DFT results

Calculations on the gas-phase abstraction reaction between Ir(Me-amd)(CO)2 and oxygen atoms producing Ir(CH3NC(CH3)NCH2)(CO)2 plus OH (Me-amd: N,N'-dimethylacetamidinate) with ωB97M-V//ωB97X-D3(BJ) yield an Eckart tunneling correction factor for the highest transition state at 100 °C of 1, an Eckart tunneling correction factor for the highest transition state at 200 °C of 1, an Eckart tunneling correction factor for the highest transition state at 300 °C of 1 and an Eckart tunneling correction factor for the highest transition state at 400 °C of 1.